DFT results

[r²SCAN] silver at the coincidence-lattice interface of copper (111) with the tantalum-terminated (0001) face of WC-type TaN, one solute atom per 0.66 nm², matched at 4:3 surface cells, rotated by 30°, TaN strained by -0.6% and -0.6% (remark: not checked against measurements; an idealized interface, with no sites tried inside the TaN; the host has moments that may be an artifact; the conductor would break within itself first): free-surface segregation energy of a substitutional solute in bulk copper, segregated to the TaN fracture surface (negative if bound) = -0.91 eV
[r²SCAN] Ru at the Σ11 (332)[1-10] symmetric tilt grain boundary in fcc Cu, one solute atom per 1.20 nm² (remark: not checked against measurements): surface binding energy of the solute relative to a substitutional site in bulk Cu, negative for binding, at the most stable site on either fracture surface = 0.04 eV
[r²SCAN] S at the Cu(111)/β-Si3N4(0001) coincidence interface, one solute atom per 0.50 nm², matched at 9:1 surface cells, rotated by 0°, Si3N4 strained by -0.3% and -0.3% (remark: not checked against measurements; an idealized interface, with no sites tried inside the Si3N4; the conductor would break within itself first; the fracture surfaces are metastable): surface segregation energy, substitutional solute in bulk Cu to the Cu fracture surface, negative if bound = -2.69 eV
[r²SCAN] Sn at the coincidence interface of Cu(111) with Si-terminated 3C-SiC(111), one solute atom per 0.72 nm², matched at 13:9 surface cells, rotated by 13.9°, SiC strained by -1.4% and -1.4% (remark: not checked against measurements; an idealized interface, with no sites tried inside the SiC; the conductor would break within itself first): surface segregation energy, substitutional solute in bulk Cu to the Cu fracture surface, negative if bound = -1.50 eV